Calculated properties

At the PBE level, the wurtzite ZnSe (11-20) surface (space group P6_3mc, no. 186) (6.1-Å-thick slab) shows an electron affinity χ of 3.69 eV. Experiment gives ZnSe (F-43m) an electron affinity of 3.9 eV. According to PBE+D3(BJ), a 2D sheet of Bi4SSe5 (space group Pm, no. 6) (2-layer) has a calculated band gap Eg of 0.53 eV. According to rev-vdW-DF2, a 2D sheet of TaMoO4 (space group Pm, no. 6) (2-layer) has a mean nearest-neighbour (NN) spacing of 2.053 Å, a geometric thickness (center to center of the outermost atoms) of 7.349 Å and an average layer-to-layer distance of 4.955 Å. At the PBE level, the ReTe2 (001) surface (space group Pa-3, no. 205) (6.5-Å-thick slab) shows a mean nearest-neighbour (NN) spacing of 2.702 Å, a vertical distance between the film's topmost and bottommost nuclei of 3.542 Å and a shortest interatomic distance of 2.702 Å.